formula, space group, system, method, electronic DOS in a window of about ±0.4 eV centered on the Fermi energy [states/eV per atom]
triclinic AuTeH, "P-1, #2", "iodine on the tellurium site, sublattice concentration 1/12", optPBE-vdW, 0.148